DFT results

Calculations on Hg substituting for Al in ZrAgAl (P63/mmc) (1 in 12) with SCAN+rVV10 yield a D(E) averaged from about 0.4 eV below to about 0.4 eV above EF of 0.674 states/eV per atom.